We ran HSE on orthorhombic Pb₂ZrTiO₆ (PZT 50/50) (Pmm2) and found that its calculated minimum direct band gap is 3.698 eV.
When monoclinic HfPtS₄ (P2/m) (+1.5% biaxial strain in the (100) plane) is calculated with GW (G0W0@PBE), the calculated minimum direct band gap is 1.532 eV.